Calculated properties

* Hf2Ti2CN3 (#166), neutral vacancy on the N sublattice (V_N) (next to 3 Hf and 3 Ti), pure-element reservoirs, 32-atom supercell: optB88-vdW (remark: doubtful: it includes the strain energy of another functional's geometry) E_f 3.50 eV
* YNi2Ge2 (#139), neutral vacancy on the Y sublattice (V_Y), pure-element reservoirs, 25-atom supercell: LDA (remark: doubtful: it includes the strain energy of another functional's geometry) E_f 4.80 eV
* HfTaCN (#160), neutral Hf on the Ta site (Hf_Ta), pure-element reservoirs, 28-atom supercell: r2SCAN (remark: doubtful: it includes the strain energy of another functional's geometry) E_f -1.33 eV
* HfTi2TaSi8 (#6), neutral Hf on the Ti site (Hf_Ti) (site 2 of 2), pure-element reservoirs, 24-atom supercell: r2SCAN E_f 0.08 eV
* ordered Ge0.125Si0.875 (#12), neutral Ge on the Si site (Ge_Si) (site 1 of 7), supercell size: 32 atoms, chemical potential limit: Ge-rich: LDA (remark: doubtful: it includes the strain energy of another functional's geometry) E_f 0.03 eV
* GeSi3 (P21/m), neutral H interstitial, 32-atom cell, Ge-rich: LDA (remark: doubtful: it includes the strain energy of another functional's geometry) E_f 0.99 eV
* YAuO2 (#194), neutral Y on the Au site (Y_Au), biaxially strained by -1.5% in the (0001) plane, supercell of 32 atoms, pure-element chemical potentials: PBE E_f -2.42 eV
* metallic silver, neutral interstitial N (N_i), pure-element reservoirs, 27-atom supercell: PBE (remark: doubtful) E_f 3.13 eV